With HSE06 hybrid DFT, we obtain for a regular Si atom (as a self-trapping site) near the interface of SiO2 on Si(001) (4.0 Å into the amorphous SiO2 from interface 2, at a site bonded to 4 O, Fermi level at the VBM of Si) (remark: one site in one model; not checked against measurements) a formation energy of the 0 charge state from the as-built neutral site of 0.00 eV.